Computed values

At the r²SCAN level, Al₂B₃N₅ (I4̄m2) (external pressure of 4 GPa) shows a static dielectric constant of 9.0.